Simulation summary

r2SCAN molecular dynamics predicts that the Ga recoil in GaP in F-43m (bonded to 4 P, 144-atom cell at 0 K, kicked along [0.27 -0.77 1], 48° from pointing at a bonded neighbour, on a line that passes 0.9 Å from the Ga atom 3.8 Å ahead) (remark: not checked against measurements) has an excess energy of the relaxed damaged cell over the undamaged cell following a recoil of 13.1 eV of 6.42 eV and an excess energy of the relaxed damaged cell over the undamaged cell following a recoil of 14.3 eV of 6.42 eV. r2SCAN molecular dynamics predicts that the Al recoil in AlAs in F-43m (bonded to 4 As, 144-atom cell at 0 K, kicked along [-1 1 0.2], 43° from pointing at a bonded neighbour, on a line that passes 0.6 Å from the Al atom 4.0 Å ahead) (remark: not checked against measurements) has an excess energy of the relaxed damaged cell over the undamaged cell following a recoil of 10.9 eV of 5.43 eV and an excess energy of the relaxed damaged cell over the undamaged cell following a recoil of 11.9 eV of 5.43 eV. RPBE on r2SCAN geometries gives the O recoil in HfO2 (monoclinic baddeleyite structure, axes a < b < c, β = 99°, bonded to 3 Hf, 192-atom cell at 0 K, kicked about 3° off [001], 69° from pointing at a bonded neighbour, on a line that passes 1.0 Å from the O atom 2.6 Å ahead, one trajectory after a recoil of 24.8 eV) (remark: not checked against measurements) a total formation energy of the relaxed residual defects of 4.96 eV. PBEsol on r2SCAN geometries gives the N recoil in Si3N4 (β-Si3N4 structure, on a threefold axis, bonded to 3 Si, 182-atom cell at 0 K, kicked along [-0.96 1 -0.04 0.97], 15° from pointing at a bonded neighbour, on a line that passes 0.5 Å from the Si atom 1.7 Å ahead, one trajectory after a recoil of 42.8 eV) (remark: not checked against measurements) a total formation energy of the relaxed residual defects of 8.11 eV. r2SCAN molecular dynamics predicts that the C recoil in SiC in P63mc (4H polytype, on one of the polytype's inequivalent sites, bonded to 4 Si, 192-atom cell at 0 K, kicked about 3° off [000-1], 3° from pointing at a bonded neighbour, on a line that passes 0.1 Å from the Si atom 1.9 Å ahead) (remark: not checked against measurements; run without spin, though a magnetic state lies lower) has an excess energy of the relaxed damaged cell over the undamaged cell following a recoil of 97.2 eV of 17.92 eV. r2SCAN molecular dynamics gives the Al recoil in AlF3 (α-AlF3 structure, bonded to 6 F, 176-atom cell at 0 K, kicked along [-0.28 1 -0.72 -0.28], 24° from pointing at a bonded neighbour, on a line that passes 0.8 Å from the F atom 1.6 Å ahead) (remark: not checked against measurements) an excess energy of the relaxed damaged cell over the undamaged cell following a recoil of 74 eV of 12.57 eV. r2SCAN gives the N recoil in Si2N2O (sinoite structure, axes c < b < a, bonded to 3 Si, 200-atom cell at 0 K, kicked along [-0.36 -1 0.1], 69° from pointing at a bonded neighbour, on a line that passes 0.2 Å from the O atom 4.1 Å ahead, one trajectory after a recoil of 17.2 eV) (remark: not checked against measurements) a total formation energy of the relaxed residual defects of 9.94 eV. HSE06 on r2SCAN geometries predicts that the S recoil in MoS2 (2H polytype, bonded to 3 Mo, 150-atom cell at 0 K, at r2SCAN+rVV10's lattice, kicked about 3° off the line of one of its bonds, towards that neighbour, 3° from pointing at a bonded neighbour, 47° from the c axis, on a line that passes 0.1 Å from the Mo atom 2.4 Å ahead, one trajectory after a recoil of 24.8 eV) (remark: not checked against measurements) has a total formation energy of the relaxed residual defects of 6.08 eV. r2SCAN predicts that the S recoil in WS2 (2H polytype, bonded to 3 W, 150-atom cell at 0 K, at r2SCAN+rVV10's lattice, kicked along [-0.11 -0.89 1 -0.55], 104° from pointing at a bonded neighbour, on a line that passes 1.1 Å from the S atom 4.7 Å ahead, one trajectory after a recoil of 15.7 eV) (remark: not checked against measurements) has a total formation energy of the relaxed residual defects of 7.23 eV. r2SCAN predicts that the N recoil in BN in F-43m (bonded to 4 B, 184-atom cell at 0 K, kicked about 3° off [100], 52° from pointing at a bonded neighbour, on a line that passes 0.2 Å from the N atom 3.6 Å ahead, one trajectory after a recoil of 29.7 eV) (remark: not checked against measurements) has a total formation energy of the relaxed residual defects of 15.45 eV. PBEsol on r2SCAN geometries predicts that the Se recoil in WSe2 (2H polytype, bonded to 3 W, 150-atom cell at 0 K, at r2SCAN+rVV10's lattice, kicked along [0.8 -1 0.2 -0.14], 60° from pointing at a bonded neighbour, on a line that passes 1.5 Å from the Se atom 3.0 Å ahead, one trajectory after a recoil of 15.7 eV) (remark: not checked against measurements) has a total formation energy of the relaxed residual defects of 6.18 eV. r2SCAN molecular dynamics gives the Al recoil in AlSb in F-43m (bonded to 4 Sb, 144-atom cell at 0 K, kicked along [1 1 0.17], 28° from pointing at a bonded neighbour, on a line that passes 0.5 Å from the Al atom 4.3 Å ahead) (remark: not checked against measurements) an excess energy of the relaxed damaged cell over the undamaged cell following a recoil of 15.7 eV of 2.57 eV and an excess energy of the relaxed damaged cell over the undamaged cell following a recoil of 17.2 eV of 4.64 eV.